Calculated properties

crystal & symmetry & theory & spectral extent of optical hyperbolicity [eV] & average interband ε₂ between 800 and 2500 nm \\
\hline
Ga₂AuSr₂ & #12 & DFT (r2SCAN) & 0.00 & 32 \\
Zn₁₇AgY & #160 & DFT (r2SCAN) & 0.00 & 77 \\